O diffusion along the Σ3 (111)[1-10] symmetric tilt grain boundary in fcc Rh by PBEsol (remark: the same calculation in r2SCAN missed its lab check) → segregation energy from its most stable site in bulk Rh (negative if bound) -0.03 eV